Bi grain-boundary diffusion in fcc Cu along the Σ5 (310)[001] symmetric tilt boundary
functional: RPBE
remark: the same calculation in r2SCAN missed its lab check
energy of substitutional Bi relative to the lowest-energy Bi configuration there: 0.09 eV
relative energy of the substitutional Bi–vacancy pair on Cu sites, referenced to the most stable Bi state there: 0.00 eV